Relaxed structures from a DFT study of Ge on Mo's site in free-standing monolayer 2H-MoSe2

They can include metastable forms and reference structures, such as a clean host or a free molecule. Learned potentials proposed many of the starting structures, and made any amorphous part.

A slab (GeMo35Se72, charge +2), relaxed in rev-vdW-DF2:
108
Lattice="19.8217 0 0 -9.9108 17.1661 0 0 0 19" pbc="T T F"
Se 3.299 1.905 7.839
Se 6.616 1.91 7.827
Se 9.91 1.912 7.821
Se 13.204 1.91 7.827
Se 16.522 1.905 7.839
Se -1.667 4.845 7.793
Se 1.666 4.845 7.793
Se 4.962 4.775 7.827
Se 8.261 4.77 7.827
Se 11.559 4.77 7.827
Se 14.858 4.775 7.827
Se -3.311 7.645 7.825
Se 3.31 7.645 7.825
Se 6.61 7.626 7.821
Se 9.91 7.625 7.827
Se 13.209 7.627 7.821
Se -0.001 7.652 7.832
Se -4.945 10.476 7.825
Se -1.648 10.493 7.822
Se 1.646 10.493 7.823
Se 4.944 10.476 7.825
Se 8.256 10.48 7.827
Se 11.564 10.48 7.827
Se -6.549 13.3 7.793
Se -3.284 13.339 7.832
Se -0.001 13.345 7.822
Se 3.283 13.339 7.832
Se 6.547 13.3 7.793
Se 9.91 13.356 7.839
Se -4.883 16.186 7.793
Se -1.635 16.21 7.824
Se 1.633 16.21 7.825
Se 4.881 16.186 7.793
Se -0.001 2.035 7.863
Se -8.149 16.148 7.863
Se 8.148 16.149 7.863
Ge 0.001 0.001 9.488
Mo 9.91 0.009 9.503
Mo 4.962 2.865 9.5
Mo 8.265 2.86 9.502
Mo 11.556 2.86 9.502
Mo 14.858 2.865 9.5
Mo -1.697 3.001 9.498
Mo 1.695 3.001 9.498
Mo -3.308 5.742 9.501
Mo -0.001 5.737 9.501
Mo 3.306 5.742 9.502
Mo 6.609 5.727 9.502
Mo 9.91 5.722 9.502
Mo 13.211 5.727 9.502
Mo -1.659 8.596 9.504
Mo 1.657 8.596 9.504
Mo 4.963 8.578 9.503
Mo 8.254 8.578 9.502
Mo 11.566 8.577 9.502
Mo 14.857 8.578 9.503
Mo -6.592 11.43 9.501
Mo -3.296 11.431 9.503
Mo -0.001 11.444 9.504
Mo 3.294 11.431 9.503
Mo 6.59 11.43 9.501
Mo 9.91 11.435 9.5
Mo -8.161 14.197 9.498
Mo 8.159 14.197 9.498
Mo -4.943 14.297 9.501
Mo -1.638 14.303 9.503
Mo 1.636 14.303 9.503
Mo 4.941 14.297 9.501
Mo -6.465 17.134 9.498
Mo 6.463 17.134 9.498
Mo -3.285 17.158 9.501
Mo 3.283 17.159 9.501
Se -0.001 2.029 11.128
Se -8.154 16.151 11.128
Se 8.153 16.151 11.127
Se 3.297 1.904 11.158
Se 6.615 1.91 11.175
Se 9.91 1.912 11.183
Se 13.205 1.91 11.175
Se 16.523 1.903 11.158
Se -1.667 4.841 11.207
Se 1.665 4.841 11.207
Se 4.962 4.773 11.175
Se 8.261 4.769 11.177
Se 11.559 4.769 11.176
Se 14.858 4.773 11.175
Se -3.312 7.644 11.18
Se -0.001 7.65 11.173
Se 3.31 7.644 11.181
Se 6.611 7.626 11.183
Se 9.91 7.626 11.176
Se 13.209 7.626 11.183
Se -4.947 10.476 11.18
Se -1.649 10.492 11.185
Se 1.647 10.492 11.185
Se 4.946 10.476 11.18
Se 8.257 10.481 11.175
Se 11.563 10.481 11.175
Se -6.552 13.302 11.206
Se -3.287 13.341 11.173
Se -0.001 13.346 11.185
Se 3.285 13.341 11.173
Se 6.55 13.302 11.207
Se 9.91 13.358 11.157
Se -4.886 16.188 11.207
Se -1.636 16.211 11.18
Se 1.634 16.211 11.18
Se 4.884 16.188 11.207
